First-principles data

HSE06 on r²SCAN+rVV10 geometries run on freestanding (011)-oriented Hf0.5Zr0.5O2 thin film 6 cation layers thick, cut from the ferroelectric orthorhombic Pca2_1 phase, polarization along the c axis, alternating Hf/Zr layers, OH⁻ added to the positive side and H⁺ to the negative side, 1 of each per 37 Å² surface cell (remark: not checked against measurements; sensitive to the arrangement of H; the k-mesh can miss a band edge) finished: IP of the P+ surface = 7.60 eV, ionisation potential at the negatively polarised face = 6.34 eV, electron affinity (positive polarization face) = 2.70 eV, electron affinity (EA) on the face with negative polarisation charge = 1.45 eV, calculated bandgap energy (counting any surface states) = 4.9 eV
r²SCAN+rVV10 run on freestanding (001)-oriented HfO2 thin film 6 cation layers thick, cut from the ferroelectric orthorhombic Pca2_1 phase, polar direction c, O → 2 Cl exchanges at a density of 1 per 26 Å² per surface, face signs follow the as-cut polarization (remark: not checked against measurements; the film left that phase as it relaxed, and what it became depends on the search; the k-mesh can miss a band edge) finished: IP of the P+ surface = 7.89 eV, ionisation potential at the negatively polarised face = 8.00 eV, electron affinity (positive polarization face) = 3.87 eV, electron affinity (EA) on the face with negative polarisation charge = 3.97 eV, calculated bandgap energy (counting any surface states) = 4.0 eV
r²SCAN+rVV10 run on a free-standing (001) film of 6 cation layers cut from polar orthorhombic (Pca21) ZrO2, polar axis c, 1×2 cell, with 1 × (O²⁻ added on the positive face and O²⁻ taken off on the negative face) per 53 Å² cell (remark: not checked against measurements; the k-mesh can miss a band edge) finished: IP of the P+ surface = 6.91 eV, ionisation potential at the negatively polarised face = 7.51 eV, electron affinity (positive polarization face) = 3.54 eV, electron affinity (EA) on the face with negative polarisation charge = 4.15 eV, calculated bandgap energy (counting any surface states) = 3.4 eV